- amorphous MoO$_{3}$ slab with a surface OH density of 4.1 per nm², modeling the native oxide on molybdenum, reaction O-H* + Ru(tmm)(CO)3 → O-Ru(CO)3(tmm·H)* (Ru(tmm)(CO)3 = tricarbonyl(trimethylenemethane)ruthenium) at a full inhibitor layer of ethanol (bound by EtOH + OH* → C2H5O* + H2O; 3.4 per nm²), less one molecule per cell,, at a gas pressure of 10 Pa, in a 1.46 nm² simulation cell: transition-state theory on HSE06-D3(BJ)//r2SCAN+rVV10 (remark: not checked against measurements; a higher saddle may lie on the way; a structure isn't fully relaxed; from a constrained structure, not a true saddle; one patch of a glass that a learned potential made; the product can fall back, so it assumes a further step that takes 1 s; with estimated vibrations) base-10 logarithm of the per-site net rate in s⁻¹ at 150 °C, assuming no competing reactions -3.8, base-10 logarithm of the per-site net rate in s⁻¹ at 250 °C, assuming no competing reactions -4.7, base-10 logarithm of the per-site net rate in s⁻¹ at 350 °C, assuming no competing reactions -6.0
- amorphous SiO$_{2}$ with 4.1 OH/nm², reaction O-H* + Ru(tmm)(CO)3 → O-Ru(CO)3(tmm·H)* (Ru(tmm)(CO)3 = tricarbonyl(trimethylenemethane)ruthenium) at a full inhibitor layer of (dimethylamino)dimethyl(3,3,3-trifluoropropyl)silane (bound by SiMe2(C2H4CF3)(NMe2) + H* → SiC5H10F3* + C2H7N; 2.1 per nm²), less one molecule per cell,, at a gas pressure of 10 Pa, in a 1.45 nm² simulation cell: transition-state theory on HSE06-D3(BJ)//r2SCAN+rVV10 (remark: not checked against measurements; one patch of a glass that a learned potential made; the product can fall back, so it assumes a further step that takes 1 s; the slab has a lower form; with estimated vibrations) base-10 logarithm of the per-site net rate in s⁻¹ at 150 °C, assuming no competing reactions -9.9, base-10 logarithm of the per-site net rate in s⁻¹ at 250 °C, assuming no competing reactions -9.8, base-10 logarithm of the per-site net rate in s⁻¹ at 350 °C, assuming no competing reactions -10.5
- bare Cu(100) surface, reaction [C4H9S]* + MoCl5 → Cl* + [C4H9S]MoCl4 at a full inhibitor layer of butanethiol (bound by BuSH → C4H9S* + ½ H2; 5.9 per nm²), at a gas pressure of 10 Pa, in a 1.01 nm² simulation cell: transition-state theory on r2SCAN+rVV10 (remark: not checked against measurements; a lower path may exist; an inhibitor lifts off the surface, over an unknown barrier; each molecule is taken to wait as the bound ion; from a constrained structure, not a true saddle; includes a rearrangement of the surface; other bonds change too; the adsorbed precursor is ionized, so this holds only at about one per cell; the top may be a constrained point on the way into the layer; with estimated vibrations) base-10 logarithm of the per-site net rate in s⁻¹ at 250 °C, assuming no competing reactions -1.5, base-10 logarithm of the per-site net rate in s⁻¹ at 400 °C, assuming no competing reactions -1.2, base-10 logarithm of the per-site net rate in s⁻¹ at 550 °C, assuming no competing reactions -1.1
- ruthenium (0001) surface with an ordered (2×2) oxygen adlayer in hcp hollows at 1/4 monolayer coverage, reaction Ru(tmm)(CO)3 → C7H5O3Ru* + H* (by C-H scission, on the surface's metal atoms; Ru(tmm)(CO)3 = tricarbonyl(trimethylenemethane)ruthenium) at a full inhibitor layer of (dimethylamino)trimethylsilane (bound by SiMe3(NMe2) → SiC3H9* + C2H6N*; 1.1 per nm²), at a gas pressure of 10 Pa, in a 1.76 nm² simulation cell: transition-state theory on r2SCAN+rVV10 (remark: not checked against measurements; assumes that the H is carried off; no path to this product was searched; the inhibitors move aside, over an unknown barrier; with estimated vibrations) base-10 logarithm of the per-site net rate in s⁻¹ at 150 °C, assuming no competing reactions 4.2, base-10 logarithm of the per-site net rate in s⁻¹ at 250 °C, assuming no competing reactions 4.2, base-10 logarithm of the per-site net rate in s⁻¹ at 350 °C, assuming no competing reactions 4.1
- bare W(110) surface, reaction [C4H9S]* + Ru(EtCp)2 → EtCp* + [C4H9S]Ru(EtCp) (Ru(EtCp)2 = bis(ethylcyclopentadienyl)ruthenium) at a full inhibitor layer of butanethiol (bound by BuSH → C4H9S* + ½ H2; 6.1 per nm²), less one molecule per cell,, at a gas pressure of 10 Pa, in a 1.48 nm² simulation cell: transition-state theory on optB88-vdW//r2SCAN+rVV10 (remark: not checked against measurements; from a constrained structure, not a true saddle; the final products' energy is unknown; the reference layer relaxed to a lower form; with estimated vibrations) base-10 logarithm of the per-site net rate in s⁻¹ at 150 °C, assuming no competing reactions -64.4, base-10 logarithm of the per-site net rate in s⁻¹ at 250 °C, assuming no competing reactions -52.4, base-10 logarithm of the per-site net rate in s⁻¹ at 350 °C, assuming no competing reactions -44.3
- amorphous HfO$_{2}$ with 6.7 OH/nm², reaction O-H* + Hf(NMe2)4 → O-Hf(NMe2)3* + HNMe2 (Hf(NMe2)4 = tetrakis(dimethylamido)hafnium) at a full inhibitor layer of bis(dimethylamino)dimethylsilane (bound by SiMe2(NMe2)2 + H* → SiC4H12N* + C2H7N; 1.7 per nm²), at a gas pressure of 10 Pa, in a 1.19 nm² simulation cell: transition-state theory on optB88-vdW//r2SCAN+rVV10 (remark: not checked against measurements; from a constrained structure, not a true saddle; includes a rearrangement of the surface; one patch of a glass that a learned potential made; the top may be a constrained point on the way into the layer; with estimated vibrations) base-10 logarithm of the per-site net rate in s⁻¹ at 150 °C, assuming no competing reactions -7.2, base-10 logarithm of the per-site net rate in s⁻¹ at 250 °C, assuming no competing reactions -7.1, base-10 logarithm of the per-site net rate in s⁻¹ at 350 °C, assuming no competing reactions -7.1
- bare Mo(110) surface, reaction MoF6 → MoF4* + F* + F* at a full inhibitor layer of pyridine (bound by pyridine → C5H4N* + ½ H2; 4.6 per nm²), at a gas pressure of 10 Pa, in a 1.54 nm² simulation cell: transition-state theory on optB88-vdW//r2SCAN+rVV10 (remark: not checked against measurements; each molecule is taken to wait as the bound ion; from a constrained structure, not a true saddle; the adsorbed precursor is ionized, so this holds only at about one per cell; the inhibitors move aside, over an unknown barrier; the product can fall back, so it assumes a further step that takes 1 s; the top may be a constrained point on the way into the layer; with estimated vibrations) base-10 logarithm of the per-site net rate in s⁻¹ at 250 °C, assuming no competing reactions -4.5, base-10 logarithm of the per-site net rate in s⁻¹ at 400 °C, assuming no competing reactions -3.7, base-10 logarithm of the per-site net rate in s⁻¹ at 550 °C, assuming no competing reactions -3.2
- TiN (100), bare, reaction Ru(EtCp)(NC4H4) → C11H12NRu* + H* (by C-H scission, on the surface's metal atoms; Ru(EtCp)(NC4H4) = (ethylcyclopentadienyl)(pyrrolyl)ruthenium) at a full inhibitor layer of bis(dimethylamino)dimethylsilane (bound by SiMe2(NMe2)2 → SiC4H12N* + C2H6N*; 1.1 per nm²), at a gas pressure of 10 Pa, in a 1.78 nm² simulation cell: transition-state theory on optB88-vdW//r2SCAN+rVV10 (remark: not checked against measurements; an unconfirmed saddle; assumes that the H is carried off; its electronic state is in doubt; with estimated vibrations) base-10 logarithm of the per-site net rate in s⁻¹ at 150 °C, assuming no competing reactions -11.6, base-10 logarithm of the per-site net rate in s⁻¹ at 250 °C, assuming no competing reactions -9.6, base-10 logarithm of the per-site net rate in s⁻¹ at 350 °C, assuming no competing reactions -8.2